Calculated properties

At the DFT (PBEsol) level, MnPRh (001) [Pnma, orthorhombic] (d_slab = 14.0 Å) shows a density of states within about 0.2 eV of the Fermi level of 0.433 states/eV per atom, a spin polarisation near the Fermi level of -4.47 % and a largest spin moment on one atom of 3.447 μB. According to TM, Te substituting for Sb (site 4 of 4) in CdIn4Sb4S [Cm] (1 in 12) (remark: doubtful: it includes the strain energy of another functional's geometry) has a substitution energy of -0.09 eV. At the HSE06 hybrid DFT level, BaCa2Mg2Sn2 (10-11) [R-3m, rhombohedral] (d_slab = 4.3 Å) shows a work function of 3.18 eV. According to r²SCAN+D3(BJ)-ATM, an O dopant on a F site (O_{F}) in sodium hexafluorostannate [P-31m, trigonal] (1 out of 36) has a net spin moment of the cell of 1 μB and a largest spin moment on one atom of 0.872 μB. According to HSE06 hybrid DFT, Fe substituting for Mg in akimotoite (MgSiO3) [R-3] (1 in 8) has a calculated gap between filled and empty levels of 3.997 eV, a net spin moment of the cell of 4 μB and a largest spin moment on one atom of 3.659 μB. According to r2SCAN meta-GGA, a neutral vacant In site (Vac_{In}) (next to 2 In and 10 Ti) in In3Ti5 [Cmmm, orthorhombic] (cell size N_atoms = 32) has a density of states within about 0.4 eV of the Fermi level of 1.159 states/eV per atom. At the r2SCAN meta-GGA level, Nb substituting for Cu in CaCuO2 [P4/mmm] (1 in 8) (remark: doubtful) shows a substitution energy of -3.19 eV. At the PET-MAD-S 1.6 (machine-learned potential) level, Hf substituting for Sc (12-fold site) in Sc4O [Pm-3m] (1 in 32) shows a substitution energy of 0.04 eV. At the r²SCAN+rVV10 level, a neutral La-on-Ca antisite in CaLaFe2O6 [R32] (40-atom cell, from the pure elements) (remark: doubtful: it includes the strain energy of another functional's geometry) shows a defect formation energy of -2.15 eV. At the r2SCAN meta-GGA level, a Sb dopant on a Sn site (Sb_{Sn}) in HgSn2Sr4 [R-3m, rhombohedral] (1 out of 8) shows a lattice constant a of 5.665 Å, a lattice constant c of 27.76 Å, a mean distance from the doped site to its 8 nearest neighbours of 3.481 Å and a change in volume per atom of -0.711 %. According to DFT (PBEsol), CuO8P2Zn2 (001) [P-1, triclinic] (d_slab = 18.4 Å) has a surface energy of 0.30 J/m2. According to r²SCAN+D3(BJ), a S dopant on an O site (S_{O}) (next to 2 Mg and 2 V) in MgO4V2 [Imma, orthorhombic] (1 out of 16) has a density of states within about 0.4 eV of the Fermi level of 0.238 states/eV per atom, a spin polarisation near the Fermi level of 99.98 %, a net spin moment of the cell of 16 μB and a largest spin moment on one atom of 1.788 μB. At the HISS level, an Al dopant on a Fe site (Al_{Fe}) in FeMnSi [P-62m, hexagonal] (x_Al = 11.1%) shows a density of states within about 0.4 eV of the Fermi level of 0.230 states/eV per atom, a spin polarisation near the Fermi level of -2.31 %, a net spin moment of the cell of 46.25 μB and a largest spin moment on one atom of 3.720 μB. At the PET-OMAD-S (machine-learned potential) level, Ba2P [Fd-3m, cubic] shows a shear modulus (Hill average) of 24.63 GPa, a Young's modulus (Hill average) of 57.58 GPa, an elastic constant C11 of 73.22 GPa, an elastic constant C12 of 6.90 GPa, an elastic constant C44 of 20.15 GPa and a Poisson's ratio (Hill average) of 0.169. According to r2SCAN meta-GGA, AcF6Ga [R-3m, rhombohedral] (remark: doubtful) has a hole mass (harmonic mean over directions) of 2.637 m_e. According to HSE06 hybrid DFT, Al4NiPtRu2 [R-3m, rhombohedral] has a density of states within about 0.2 eV of the Fermi level of 0.275 states/eV per atom. At the rev-vdW-DF2 level, GePb4Te5 (110) [I4, tetragonal] (d_slab = 21.3 Å) shows an ionization energy of 4.58 eV. According to DFT (PBEsol), the (110) surface of NbNiAl2 [P4/mmm] (6.0 Å film) has a density of states within about 0.2 eV of the Fermi level of 0.671 states/eV per atom. At the PBEsol+SOC level, BaPt2Y (110) [P4/mmm, tetragonal] (d_slab = 7.5 Å) shows a work function of 2.71 eV. At the HSE06 hybrid DFT level, the (010) surface of Y5ZrN6 [C2/m] (10.2 Å film) shows a work function of 2.69 eV. At the DFT (PBEsol) level, Ba2NSbZn [P2_1/m, monoclinic] shows a mean electron mass of 0.65 m_e. At the DFT-LDA level, Bi3Se2Te2 [C2/m, monoclinic] (remark: doubtful: it includes the strain energy of another functional's geometry) shows an energy of formation of -0.23 eV/atom. At the HSE06 hybrid DFT level, AuBi2Ni (10-10) [P-3m1, trigonal] (d_slab = 7.5 Å) (remark: doubtful: it includes the strain energy of another functional's geometry) shows a surface energy of 0.49 J/m2. At the HSE06 hybrid DFT level, a Sr dopant on a Rh site (Sr_{Rh}) in Rh3W [P6_3/mmc, hexagonal] (x_Sr = 16.7%) shows a density of states within about 0.4 eV of the Fermi level of 0.429 states/eV per atom.